Simulation summary

monoclinic V3MnO9 (space group C2/c) by r2SCAN+U → electron effective mass along b 11 m0, effective mass of electrons at an angle of 4° to the crystallographic c axis 13 m0, electron effective mass m* along a direction tilted 4° from the reciprocal axis a* 45 m0